magnesium scandium selenide MgSc5Se6 in C2/m, No. 12, neutral selenium vacancy (site 2 of 2), 36-atom cell by HISS → N(E) within ~0.4 eV of EF 0.427 states/eV per atom